| Compound | Symmetry | System | Method | Remark | Result |
|---|---|---|---|---|---|
| zircon-type hafnium silicate | - | P_Si-N_O, lowest-energy structure taken separately for each charge | DD-r²SCAN | not checked against measurements | relaxation volume for q = +1, EF at the VBM 0.4 Å³; relaxation volume at charge +1, Fermi level at the bottom of the conduction band 4.3 Å³ |
| monoclinic zirconia | P2₁/c | V_O-Y_Zr, lowest-energy structure taken separately for each charge | r²SCAN | not checked against measurements | relaxation volume in charge state 0 4.5 Å³ |